| Crystal | Symmetry | Theory | Bulk modulus K [GPa] |
|---|---|---|---|
| intermetallic TaAgCuAl | #99 | DFT (PBEsol) | 156 |
| Al3PSb2 | P3m1 | PET-OMAD-S (machine-learned potential) | 59 |
| B1 ScAs | - | DFT-LDA | 100 |
| KRh2P2 | I4/mmm | DFT (PBEsol) | 60 |